DFT results

With HSE06 on r2SCAN+rVV10 geometries, we obtain for (Bi, Sc) co-substituted perovskite SrTiO<sub>3</sub> (1 Bi on Sr sites and 1 Sc on Ti sites per 8 formula units) (one quasi-random cell, stress-free) (remark: not checked against measurements) an energy measured from the phase-separated perovskites 0.875 SrTiO<sub>3</sub> + 0.125 BiScO<sub>3</sub> of 54.7 meV per formula unit.